First-principles data

We ran HSE06 on rhombohedral Na3PO3S [R3c, no. 161] and found that its calculated least direct gap is 5.47 eV and its calculated band gap with spin-orbit coupling is 5.44 eV.
When monoclinic Pd6Au2Zn [C2/m, no. 12] is calculated with r²SCAN, the mean interband ε2 from 800 to 2500 nm is 48.
When LaNb3O9 [C2/m] is calculated with r²SCAN, the mean electron effective mass is 0.60 electron masses.
When monoclinic Nb2Se3 [C2/m, no. 12] is calculated with r²SCAN, the elastic constant (C11) is 85.3 GPa, the elastic constant (C12) is 50.0 GPa, the elastic constant (C13) is 37.5 GPa, the elastic constant (C22) is 163 GPa, the elastic constant (C23) is 63.2 GPa and the elastic constant (C33) is 127 GPa.
We ran r²SCAN on tetragonal VFe4Ir15 [P4/mmm, no. 123] and found that its states at the Fermi level is 0.86 per eV per atom.
When orthorhombic AlNbO4 [Pnc2, no. 30] is calculated with HSE06, the calculated least direct gap is 4.88 eV and the calculated band gap with spin-orbit coupling is 4.63 eV.
When tetragonal Be3P2 [P4_2/nmc, no. 137] is calculated with HSE06, the calculated band gap is 1.41 eV.
When Mn3Ti(PO4)4 [Pm] is calculated with r²SCAN+U, the volume is 11.8 Å³ per atom.
We ran r²SCAN+rVV10 on C10H16B2Cl6P2 [Cmc21] and found that its electron mass (along b) is 1.7 m_e and its electron mass (along a) is 6.9 m_e.
When monoclinic K4AgPu3O12 [C2/m, no. 12] is calculated with r²SCAN+U, the electrons per atom (filled shells, K 3p) is 6.0, the band centre from the valence band top (filled shells, K 3p) is -12.28 eV, the electrons per atom (filled shells, Ag 4d) is 9.8, the band centre from the valence band top (filled shells, Ag 4d) is -1.74 eV, the electrons per atom (filled shells, Pu 6d) is 1.6 and the band centre from the valence band top (filled shells, Pu 6d) is -3.65 eV.
When monoclinic C13H22O [P2_1, no. 4] is calculated with r²SCAN+rVV10, the bulk over shear modulus is 2.37, the longitudinal sound speed is 3.52 km/s, the transverse sound speed is 1.83 km/s, the mean sound speed is 2.05 km/s, the Debye temperature is 309 K and the minimum lattice thermal conductivity is 1.0 W/(m K).
When tetragonal Pd2CuAl [I4/mmm, no. 139] is calculated with r²SCAN, the mean Bader charge (Pd) is -0.98 e, the mean Bader charge (Cu) is 0.12 e and the mean Bader charge (Al) is 1.85 e.
When orthorhombic TiAuZnGa [Pmmm, no. 47] is calculated with r²SCAN, the elastic constant (C44) is 65.5 GPa, the elastic constant (C55) is 68.9 GPa and the elastic constant (C66) is 77.9 GPa.
When NH4VBP2O8(OH) [P21/c] is calculated with r²SCAN+U, the quadrupole coupling size (V) is 10.4 MHz, the highest NQR line (V) is 2.22 MHz, the field gradient Vzz (B) is -0.25 ×10²¹ V/m², the field gradient's asymmetry (B) is 0.39, the quadrupole coupling size (B) is 0.243 MHz and the highest NQR line (B) is 0.124 MHz.
When monoclinic K2NpSbSe4 [P2/m, no. 10] is calculated with r²SCAN+rVV10, the mean Bader charge (K) is 0.79 e, the mean Bader charge (Np) is 1.79 e, the mean Bader charge (Sb) is 1.08 e and the mean Bader charge (Se) is -1.11 e.
We ran r²SCAN on LaAuS2 [Pbcm] and found that its calculated least direct gap slope with log volume is 5.80 eV and its hydrostatic bulk modulus is 49.6 GPa.